Computed values

1. CaCuMgSi2 [I-4m2]: HSE06 (remark: without LO-TO splitting) highest zone-center phonon 453 cm⁻¹
2. LiIrIn<sub>2</sub> [Fm-3m, no. 225]: PET-OMAD-S (machine-learned potential) (remark: without LO-TO splitting) highest zone-center phonon 319 cm⁻¹